Simulation summary

PET-OMat-S (machine-learned potential) run on HfNb2WN4 (P-6m2) finished: volume = 10.9 Å³/atom
GAM run on Ga5AlN3As3 (P31m), (10-10) surface, 16.0 Å film finished: density of states within about 0.2 eV of the Fermi level = 0.045 states/eV per atom
vdW-DF-C09 run on Co4Cu5 (I4/mmm) (remark: doubtful: it includes the strain energy of another functional's geometry) finished: energy of formation = 0.15 eV/atom
HSEsol run on LaZr2Ga2 (I4/mmm), neutral gallium-on-lanthanum antisite, supercell size: 25 atoms finished: density of states within about 0.4 eV of the Fermi level = 0.871 states/eV per atom